First-principles data

Crystal	Symmetry	Case	Method	Result
cubic ThTiBr8	P-43m	-	r2SCAN+rVV10 with independent particles and HSE06's gap, where absorption reaches 1 per μm	threshold energy hν for an absorption coefficient of 1 per micron 3.75 eV
rhombohedral KNi2S3	R-3m	-	PBEsol, on the structure from r2SCAN	ε_∞ (PBEsol) 12.92
orthorhombic YGaO	Cmcm	-	r2SCAN+rVV10	mass density 5.36 g/cm3; signed distance to the hull of all other phases (positive above) 139 meV per atom; cohesive energy (E_coh) 5.72 eV atom⁻¹; DOS at E_F 0.18 per eV per atom
tetragonal Cs2TeI2Cl4	I4/mmm	-	r2SCAN+rVV10 with independent particles and HSE06's gap	high-frequency dielectric constant ε_∞ in the independent-particle approximation 4.96; polarization-dependent absorption edge shift 0.01 eV; theoretical maximum solar cell efficiency for a film 500 nm thick 11.8 %; absorption coefficient at 589 nm 0.00 per μm
CsTaSe3	Cmc21	-	r2SCAN+rVV10	E_form -1.18 eV atom⁻¹
inverse spinel MgIn2S4	Imma	-	r2SCAN	net spin moment 0.00 μ_B/atom
trigonal HgInGaSe2	P3m1	-	r2SCAN+rVV10	mass density 6.36 g/cm3; signed distance to the hull of all other phases (positive above) 72 meV per atom; cohesive energy (E_coh) 2.83 eV atom⁻¹
hexagonal Ca3Pt2AuAs3	P-6m2	wavelength: 633, thickness: 10	r2SCAN+rVV10	minimum ħω_p over polarizations 1.02 eV; optical reflectivity at a wavelength of 633 nm 38 %; −Re(ε)/Im(ε) at a wavelength of 633 nm 0.00; CIELAB L* 69; redness (a*) -3; b* value 5
tetragonal Ba2PoO4	I4/mmm	-	HSE06	E_form -1.99 eV atom⁻¹
triclinic Mg2B2O5	-	-	DD-r2SCANH	difference between the lowest direct and fundamental band gaps (E_dir − E_g) in DD-r2SCANH 0.10 eV
CsLiZnSe2	I-4m2	-	r2SCAN+rVV10	volume per atom 25.3 Å³/atom
trigonal K2Al2Sb2O7	P-3m1	-	r2SCAN, of the electrons alone, at long wavelengths	optical refractive index 1.734; birefringence 0.106
monoclinic In2Nb3Br9	C2/m	-	r2SCAN+rVV10	volume per atom 28.5 Å³/atom
rhombohedral Ga3GeS3	R-3m	-	r2SCAN+D4	mass density 4.09 g/cm3; signed distance to the hull of all other phases (positive above) 34 meV per atom
monoclinic Zr(SCN)2S	C2/m	-	r2SCAN+rVV10	static dielectric constant κ 11.6
tetragonal CaMgGa3	I-4m2	-	phonons alone in PBEsol, at 300 K	electronic mean free path ℓ at room temperature 13.2 nm